Simulation summary

* clean TiN(100) surface, reaction [C4H3S]* + Mo(CO)6 → [C4H3S]Mo(CO)5* + CO at a full inhibitor layer of thiophene (bound by thiophene → C4H3S* + ½ H2; 3.9 per nm²), less one molecule per cell,, 1.78 nm² cell, gas at 10 Pa: transition-state theory on r²SCAN+rVV10 (remark: not checked against measurements; from a constrained structure, not a true saddle; with estimated vibrations) log10 of the site-normalised net rate (s⁻¹) at 150 °C, parallel reactions not considered -10.7, log10 of the site-normalised net rate (s⁻¹) at 250 °C, parallel reactions not considered -9.1, log10 of the site-normalised net rate (s⁻¹) at 350 °C, parallel reactions not considered -7.9